{"formula": "monoclinic ZrO2", "sg": "P21/c", "case": "Ga on Zr's site next to Nb on Zr's site, charge +1, spin 1/2, about C1 symmetry, nucleus: Zr with 7 O at 2.04 to 2.31 Å, 2.31 Å from the atom with the most spin", "xc": "DFT-HSE06", "remark": "a lower, rearranged state exists; the isotropic part lacks core polarization", "b(⁹¹Zr) (axial hf coupling, A∥ = a + 2b) [MHz]": 0.59}